Simulation summary

| compound | symmetry | system | functional | remark | result |
|---|---|---|---|---|---|
| SiClOC(CH3)(CHC(CH3)(O)) adsorbed on Si-terminated CoSi2(111) | - | - | rev-vdW-DF2 | - | longest C-O bond length in the adsorbate 1.45 Å; internal O-Si bond length of the adsorbate 1.66 Å; internal Si-Cl bond length of the adsorbate 2.07 Å |
| hydroxylated monoclinic HfO2(-111) surface (2.3 terminal OH/nm², 2.3 bridging OH/nm²) | - | C atom (bonded to 2 H, O and C; one of 4 alike) of intact adsorbed Si(OEt)4, coverage 0.76 per nm² | HSE06 ΔSCF on r²SCAN+rVV10 geometries | not checked against measurements | core-level C 1s binding-energy shift (relative to C bonded to 2 H, O and C in gaseous Si(OEt)4) -0.67 eV |
| Si0.5Ge0.5(100)-(2×1) with the dangling bond of every dimer atom saturated by one H | - | C atom (in C2H6N; bonded to 3 H and N; one of 2 alike) of reacted Sn(NMe2)4 (split into C6H18N3Sn (on Ge) and C2H6N (on Si)), coverage 0.82 per nm² | PBEsol ΔSCF on r²SCAN+rVV10 geometries | its lab check passed, but had no case like this; one random arrangement of the alloy; other products may be lower | C 1s BE (vs. E_vac of the adsorbate-free surface, one-point calibration to experiment) 289.70 eV |
| h-BN | P6_3/mmc | B-site Co (Co(B)) | DD-RSH-CAM | a charge may not be stable; this method missed its lab check | lowest stable defect charge state -2 e |
| 4-cation-layer rutile (P42/mnm) TiO2(110) slab in vacuum | - | 2×1 cell, with 1 H2O taken up on each face per 38 Å² cell | HSE06 on r²SCAN+rVV10 geometries | not checked against measurements; these methods wrongly put other TiO2 phases below rutile | energy relative to bulk rutile (P42/mnm) and isolated H2O at 0 K 57.2 meV per cation |
| adsorbate-free Rh(111) | - | O atom (in MoO2; bonded to Mo) of the adsorbed product of the step MoO2Cl* → MoO2* + Cl* (earlier: MoO2Cl2 dissociates at its bond to Cl), coverage 1.01 per nm² | RPBE ΔSCF on r²SCAN+rVV10 geometries | its lab check passed, but had no case like this; the product may have lower forms | E_B(O 1s) (E_F = 0, calibrated to one experimental line) 529.04 eV |
| metathesis reaction MoO2F2 + SiH2Cl2 → MoO2ClF + SiH2ClF in the gas phase | - | - | transition-state theory with Eckart tunneling on r²SCAN-D4//ωB97X-D3(BJ) | not checked against measurements | log₁₀ of the rate coefficient in cm³ molecule⁻¹ s⁻¹ at 100 °C in the high-pressure limit -21.7; log₁₀ of the rate coefficient in cm³ molecule⁻¹ s⁻¹ at 200 °C in the high-pressure limit -20.3; log₁₀ of the rate coefficient in cm³ molecule⁻¹ s⁻¹ at 300 °C in the high-pressure limit -19.3; log₁₀ of the rate coefficient in cm³ molecule⁻¹ s⁻¹ at 400 °C in the high-pressure limit -18.6 |
| rutile SnO2 | P4_2/mnm | Sn-site Mo (Mo(Sn)) | r²SCAN | the spin is unsure | number of unpaired electrons (q = +2) 0.0; number of unpaired electrons (q = +1) 1; μ_Mo in the PAW sphere at defect charge state q = +1 0.89 μ_B |
| gaseous MnF3 | - | name: manganese trifluoride | binary-encounter-Bethe (BEB) theory on Hartree-Fock orbitals with an ωB97M-V threshold | not checked against measurements; its ionization threshold is unsure; Hartree-Fock's electronic state may differ from DFT's | Maxwell-averaged electron ionisation rate coefficient ⟨σv⟩ at T_e = 2 eV 9.7e-18 m³/s; Maxwell-averaged electron ionisation rate coefficient ⟨σv⟩ at T_e = 3 eV 1.8e-16 m³/s; Maxwell-averaged electron ionisation rate coefficient ⟨σv⟩ at T_e = 5 eV 2.3e-15 m³/s; Maxwell-averaged electron ionisation rate coefficient ⟨σv⟩ at T_e = 10 eV 2e-14 m³/s |
| Si(100)-(2×1) with one F on each dimer atom and adsorbed NH3 | - | coverage 0.85 per nm², intact | RPA+rSE@PBEsol//r²SCAN+rVV10 | not checked against measurements | E_ads (negative for stable adsorption) -0.58 eV |
| a regular Si-Si bond near the interface of Si4O5N2 on Si(001) | - | 1.0 Å into the Si from interface 1, total charge 0, reaction: Si-Si + HF → Si-F + H-Si | r²SCAN | one path at one site in one model; not checked against measurements | formation energy of the initial state from the neutral site and gas-phase HF -0.25 eV; energy of the transition state with respect to the neutral site plus free HF 1.07 eV; ΔE_FS vs. neutral site + HF(g) -0.81 eV |
| (0001) surface of β-Si3N4 bearing 6.0 NH2 and 6.0 NH per square nanometer | - | band of the umbrella of CH3 bonded to N (mixed with the antisymmetric deformation of CH3 bonded to N; 4 modes per cell) at the reacting site after the step N-H* + SiMe2(NMe2)2 → N-SiMe(NMe2)2* + CH4, 1.5 nm² cell | GGA-PBEsol | such values missed their lab check in r2SCAN+rVV10; the product may have lower forms | mean harmonic wavenumber weighted by IR intensity 1387 cm-1 |
| the reaction CH4* → CH3* + H* on Al-terminated RuAl(100) precovered with 7.4 CH3 per nm² | - | 1.07 nm² cell | rev-vdW-DF2 | not checked against measurements; the layer rearranges into a higher form than its reference, and a lower one may exist | reaction energy at infinite separation of the adsorbed species 0.70 eV |
| dissociation of NbF2Cl into NbF2 and Cl in the gas phase | - | - | CCSD(T)//ωB97X-D3(BJ) | not checked against measurements | bond dissociation energy (BDE) at 0 K 4.33 eV |
| a-InGaZnO4 (cooling rate 3 K/ps) | - | O atom (bonded to 1 In and 3 Zn; 3.50 Å from the defect) at interstitial H (charge +1; as a hydroxyl; nearest metals Zn at 2.4 Å, Zn at 2.4 Å, In at 2.5 Å, Ga at 2.6 Å and Ga at 2.9 Å) | r²SCAN | not checked against measurements; a learned potential made the glass; includes a lasting rearrangement of the glass; without the cell's charged background, about 0.2 eV higher per unit of positive charge; with the core hole its sign may differ | initial-state chemical shift of the O 1s binding energy from its mean in the defect-free film -0.07 eV; initial-state chemical shift of the O 1s XPS binding energy from the same atom's defect-free value 0.17 eV |
| elementary step CHC* → CH* + C* on Al3Ti(110) with Al termination | - | - | optB88-vdW//rev-vdW-DF2 | not checked against measurements | reaction energy at infinite separation of the adsorbed species 0.33 eV |
| Si36N22C28H54 model of a-SiCN:H at 39 at% H | - | reaction Si-C + H2 → Si-H + H-C of one molecule with one Si-C bond, at one 1.85 Å bond picked as typical, with the attacked Si bonded to 1 H, 1 N and 2 C, and the leaving C to 1 H and 3 Si at angles of 106°, 110° and 116° to the bond, in the product | r²SCAN+rVV10 | the glass is a bond-switching model | Bader charge on the attacked Si atom 2.76 e; Bader charge of the leaving carbon -1.38 e; net Bader charge on the reacting molecule's attacking H -0.66 e; transferred-H Bader charge -0.08 e |
| reaction C6H6* → cyclo[CCHCHCHCHCH]* + H* on Si-terminated Mo3Si(110) | - | - | rev-vdW-DF2 | - | d(C–H) at the transition state for the bond being cleaved 1.73 Å; ν_imag of the transition state (magnitude, slab frozen) 198 cm-1; net charge on the adsorbate at the saddle point (Bader partitioning) -0.69 e; change in forward activation energy on including zero-point energy -0.17 eV |
| adsorbate-free Co(0001) | - | Cl atom (in Cl3Mo; bonded to Mo) of the adsorbed product of the step MoCl4* → MoCl3* + Cl* (earlier: MoCl5 dissociates at its bond to Cl), coverage 1.19 per nm² | r²SCAN ΔSCF on r²SCAN+rVV10 geometries | its lab check passed, but had no case like this; the product may have lower forms | E_B(Cl 2p3/2) (E_F = 0, calibrated to one experimental line) 198.26 eV |
| amorphous In-Zn oxide (In:Zn = 5:1) | - | In atom (bonded to 5 O; to 6 O without the defect; 2.45 Å from the defect) at an O vacancy (charge +2; the missing O was bonded to 4 In and 1 Zn; nearest metals Zn at 2.2 Å, In at 2.5 Å, In at 2.6 Å, In at 2.7 Å and In at 2.8 Å) | r²SCAN | such values missed their lab check, which had only other elements; a learned potential made the glass | nuclear quadrupole interaction constant C_Q(¹¹⁵In) 80 MHz; EFG asymmetry parameter η 0.48 |
| breaking of the Si–O bond by an aqueous OH⁻ ion in a SiF3-OSi(NH2)3 cluster representing silicon oxynitride | - | 3 further explicit waters, etchant at 1 mol/L, associative path | r²SCAN-D4/SMD//B3LYP-D4 | this method missed its lab check | Gibbs free energy of the reactant complex relative to the separated reactants at 25 °C 28.6 kJ mol⁻¹; G_rel of the 1st intermediate (adduct, T = 25 °C, referenced to separated reactants) 4.5 kJ mol⁻¹; ΔG of the second intermediate vs. separated reactants (adduct, 25 °C) -69.3 kJ mol⁻¹; relative free energy ΔG of the adduct INT3 at 25 °C with the separated reactants as reference -33.9 kJ mol⁻¹; Gibbs free energy of the fourth intermediate (adduct) relative to the separated reactants at 25 °C -43.4 kJ mol⁻¹; relative Gibbs energy of transition state 5 (Si–O scission, 25 °C, separated reactants = 0) -15.8 kJ mol⁻¹ |
| cleavage of the Si–O bond by HF in water for the SiF3-OSi(OH)F2 cluster model of SiO2 | - | 3 further explicit waters, etchant at 1 mol/L, associative path | ωB97M-V/SMD//B3LYP-D4 | this method missed its lab check; in ωB97M-V/SMD it lies below a neighboring minimum, so is no barrier from that side | Gibbs energy ΔG of transition state 3 (hydrogen transfer step) with respect to infinitely separated reactants at 25 °C -7.5 kJ mol⁻¹ |
| amorphous In-Ga-Zn oxide (In:Ga:Zn = 5:1:3) | - | O atom (neighbours Ga at 1.89 Å (which has 5 O), Zn at 2.06 Å (5 O), In at 2.10 Å (6 O), In at 2.12 Å (5 O)), defect-free, quenched sample 3, 1 eV broadening, energy scale calibrated to ZnO's measured peak | LAK with a full core hole on r²SCAN geometries | not checked against measurements; a learned potential made the glass | oxygen K-edge photoabsorption cross section at peak 1 of 3 1.15 Mb; absolute height of the 2nd of 3 peaks in the oxygen K-edge absorption spectrum 0.57 Mb; oxygen K-edge X-ray absorption cross section at peak 3 of 3 0.58 Mb |
| amorphous In-Ga oxide (In:Ga = 1:1) | - | In atom (neighbours O at 2.15, 2.16, 2.19, 2.22 and 2.25 Å; nearest metal Ga at 3.20 Å; 4.97 Å from the defect) at an O vacancy (charge +1; the missing O was bonded to 2 In and 1 Ga; nearest metals In at 1.9 Å, In at 2.0 Å, Ga at 2.3 Å, Ga at 3.6 Å and Ga at 3.6 Å) | HSE06 on r²SCAN geometries | a learned potential made the glass; this form is never the stable one in HSE06 | s-channel spin population in the atom's projector augmented-wave sphere 0.003 electrons; p spin population ρ_p inside the atom's PAW sphere 0.001 electrons; l = 2 spin population in the atom's PAW augmentation sphere 0.000 electrons |
| amorphous In-Ga-Zn-O (In:Ga:Zn = 4:2:3) | - | In atom (bonded to 7 O; to 6 O without the defect; 3.31 Å from the defect) at interstitial H (charge -1; as a hydroxyl; nearest metals Ga at 2.4 Å, Zn at 2.5 Å, Ga at 2.8 Å, Ga at 2.9 Å and In at 3.0 Å) | r²SCAN | not checked against measurements; a learned potential made the glass; it may ionize in a larger cell; metals trap two of the electrons, and in HSE06 such forms are almost never as stable as charge +1; includes a lasting rearrangement of the glass; without the cell's charged background, about 0.2 eV higher per unit of positive charge; with the core hole its sign may differ | initial-state chemical shift of the In 1s binding energy from its mean in the defect-free film 0.15 eV; initial-state chemical shift of the In 1s XPS binding energy from the same atom's defect-free value 0.10 eV |
| dissociation of adsorbed AlI2 into adsorbed AlI and I on the Al/Co-terminated CoAl(110) surface | - | - | harmonic transition-state theory on optB88-vdW//rev-vdW-DF2 | the same calculation in rev-vdW-DF2 missed its lab check on barriers | log10(k_rev/s⁻¹) at 300 °C, per site at unit coverages 9.8 |
| layer of atomic O on the Si-terminated TaSi2(10-12) surface | - | 4.9 O atoms/nm² | r²SCAN+rVV10 on rescaled rev-vdW-DF2 geometries | the same calculation in rev-vdW-DF2 missed its lab check on pure metals | mean adsorption energy per O atom (O taken from gaseous H2O minus H2, negative if exothermic) -1.54 eV |
| Si–O bond cleavage in Si(OSiH3)3-OH (a cluster model of SiO2) by HF together with H3O⁺ in aqueous solution | - | 3 further explicit waters, etchant at 1 mol/L, its parts already together, associative path | B3LYP-D4/C-PCM | this method missed its lab check | rise in G at 25 °C evaluated between the same two points as the ωB97M-V barrier 78.2 kJ mol⁻¹ |
| tetragonal P42/nmc phase of ZrO2 with Gd (6.25% of cation sites) and Ti (3.12% of cation sites), charge-balanced by vacancies on 1.56% of the O sublattice | - | stress-free, one quasi-random Zr29Gd2TiO63 cell | r²SCAN+rVV10 | not checked against measurements | Hill-averaged bulk modulus 199 GPa; modulus of rigidity (Hill average) 66 GPa |
| 4H-SiC | P6_3mc | Si-site Mn (Mn(Si)), 4H polytype, quasi-cubic (k) Si site, charge +1, 2 unpaired electrons, no free-carrier scattering, 1e20 defects/cm³ | HSE06 (partly with r²SCAN force constants) + T-matrix and Boltzmann transport | the same calculation in r2SCAN missed its lab check on dopants that give free carriers; the defect's scattering is probably a little low; leaves out scattering by the defect's spin or reorientation; from a small supercell, whose images affect the defect strongly | mode-averaged phonon-defect scattering rate at ν = 2 THz 0.18 ns⁻¹; mode-averaged phonon-defect scattering rate at ν = 3 THz 1.1 ns⁻¹; mode-averaged phonon-defect scattering rate at ν = 4 THz 4.8 ns⁻¹; mode-averaged phonon-defect scattering rate at ν = 6 THz 160 ns⁻¹; mode-averaged phonon-defect scattering rate at ν = 8 THz 110 ns⁻¹; mode-averaged phonon-defect scattering rate at ν = 12 THz 77 ns⁻¹ |
| reaction Ru(CH2CHCHCH2)(PhEt)(g) + 24 N2O(g) → Ru(s) + 12 CO2(g) + 8 H2(g) + 24 N2(g) | - | PhEt: ethylbenzene | rev-vdW-DF2 | this method missed its lab check, putting depositions too far uphill | ΔE_elec of reaction -54.13 eV; free energy of reaction, ΔG_r, at 200 °C and a partial pressure of 1 bar for each gas -69.25 eV; free energy of reaction, ΔG_r, at 300 °C and a partial pressure of 1 bar for each gas -71.89 eV; free energy of reaction, ΔG_r, at 400 °C and a partial pressure of 1 bar for each gas -74.59 eV |
| hydroxylated wurtzite ZnO(0001), with 5.6 bridging OH per nm², after replacing 0.9 OH per nm² by F | - | 1.08 nm² cell | r²SCAN+rVV10 | from a provisional projection; the polar slab has an unscreened field | mean ICOHP per F-Zn bond, added F with 3 Zn neighbors -0.96 eV; mean BO(F–Zn) by ICOBI, added F bonded to 3 Zn 0.12 |